1. orthorhombic W₃VS₈ (tungsten vanadium sulfide) [#25]: GFN1-xTB (tight binding) (remark: without LO-TO splitting) highest zone-center phonon 450 cm⁻¹
2. cubic Cd₂CoTeO₆ [#225]: PET-OMat-S (machine-learned potential) (remark: without LO-TO splitting) highest zone-center phonon 750 cm⁻¹
3. orthorhombic K₃PS₂Se₂ [#42]: PET-OMAD-S (machine-learned potential) (remark: without LO-TO splitting) highest zone-center phonon 534 cm⁻¹
4. monoclinic Ti₂Nb₃VN₆ (titanium niobium vanadium nitride) [#8]: PET-OMat-S (machine-learned potential) (remark: without LO-TO splitting) highest zone-center phonon 640 cm⁻¹